Simulation summary

* otherwise H-covered Si(001)-2×1 with unrebonded SB steps, reaction BH3(g) → BH2* + H* (dissociative adsorption) at two neighbouring atoms of a step's edge (bare Si and bare Si), 4.73 nm² cell: r2SCAN+rVV10 d_B-Si (new bond, final state) 1.95 Å, d_H-Si (new bond, final state) 1.49 Å
* the gas-phase dissociation InH(NEtMe)⁺ → InH + NEtMe⁺ (rearranged): ωB97M-V//ωB97X-D3(BJ) (remark: not checked against measurements) E_diss at 0 K 0.02 eV
* 4-layer WSe₂ system with the bottom-to-top layer order AbA, CaC, AbA, BcB, stacking listed bottom to top, anions in uppercase: r2SCAN+rVV10 (remark: not checked against measurements) share of the CBM partial charge density in layer 1 from the bottom 16 %, share of the CBM partial charge density in layer 2 from the bottom 46 %, share of the CBM partial charge density in layer 3 from the bottom 30 %, share of the CBM partial charge density in layer 4 from the bottom 8 %
* gas-phase reaction WO2Cl2 + HF → WO2FCl + HCl: transition-state theory on r2SCAN-D4//PBE0-D3(BJ) (remark: not checked against measurements; the barrier from the reactants' complex may be much higher) log10 of the effective first-order rate constant in s⁻¹ for 100 Pa of coreactant at 200 °C -0.5, log10 of the effective first-order rate constant in s⁻¹ for 100 Pa of coreactant at 300 °C 0.1, log10 of the effective first-order rate constant in s⁻¹ for 100 Pa of coreactant at 400 °C 0.5
* TiO₂ in the amorphous state, reaction Ti-O + HF → Ti-F + H-O of one molecule with one Ti-O bond, for cleavage of one 1.78 Å bond selected for a low transition-state energy, where the attacked Ti has 5 O neighbors and the departing O has 2 Ti neighbors, with an Ti–O–Ti angle of 131°: PBE0-D3(BJ) on r2SCAN+rVV10 geometries (remark: not checked against measurements; a learned potential made the glass; other bonds change too; the search is unsure in glasses with a metal; the energy may include a settling of the glass) encounter complex energy relative to the infinitely separated molecule and glass -0.17 eV
* am-HfO₂ with a surface OH concentration of 6.7 per nm², C atom (bonded to 2 H, C and S) of intact adsorbed BuSH, adsorbate coverage of 0.84 per nm²: HSE06 ΔSCF on r2SCAN+rVV10 geometries (remark: its lab check passed, but had no case like this; one small patch, and a learned potential made the glass) C 1s XPS binding energy referred to the vacuum level of the surface before adsorption and calibrated to a single measured peak 290.28 eV
* gas-phase dissociative electron attachment e⁻ + SiH2(NMe3) → SiH(NMe3) + H⁻: B2GP-PLYP-D3(BJ)//ωB97X-D3(BJ) (remark: not checked against measurements) thermodynamic threshold energy at 0 K 2.73 eV
* (0001)-oriented 4H-SiC whose topmost Si atoms each carry one chemisorbed H, reaction Si-H* + SiMe3(NMe2) → Si-SiMe3* + HNMe2 (SiMe3(NMe2) = (dimethylamino)trimethylsilane), 0.98 nm² supercell: ωB97M-V//r2SCAN+rVV10 (remark: r2SCAN+rVV10 missed its lab check on barriers; on the hexagonally stacked one of this polytype's two terraces) transition-state energy relative to the adsorbed state 2.89 eV, E_TS relative to the separated reactants 2.36 eV
* Ni at the [1-10] Σ19 (116) symmetric tilt grain boundary in bcc Mo, on a Mo site at a distance of 2.3 Å from the grain boundary plane, 1 solute atom per 0.61 nm² of boundary: r2SCAN (remark: this method missed its lab check) ΔE_seg (bulk Mo substitutional reference, negative = exothermic segregation) -0.60 eV
* formation of the WFCl₃⁺/F⁻ ion pair in electron collisions with free WF₂Cl₃ molecules: B2GP-PLYP-D3(BJ)//ωB97X-D3(BJ) (remark: not checked against measurements) thermodynamic threshold energy at 0 K 9.34 eV
* gas-phase dissociation GeMe2(CF3)⁻ → GeMe2 + CF3⁻: ωB97M-V//ωB97X-D3(BJ) (remark: not checked against measurements; a structure keeps a stray imaginary mode) E_diss at 0 K 2.38 eV
* unpassivated monoclinic ZrO₂(-111) surface, reaction Hf(NEtMe)4 → Hf(NEtMe)3* + NEtMe* (dissociative adsorption), 1.33 nm² surface cell: r2SCAN+rVV10 (remark: crowded by its periodic images) d(Hf–O) at the TS (bond formed) 2.08 Å, d(N–Zr) at the TS (bond formed) 2.22 Å, TS bond length of the Hf–N bond that is cleaved 3.56 Å, lower bound on the imaginary vibrational wavenumber of the transition state 83 1/cm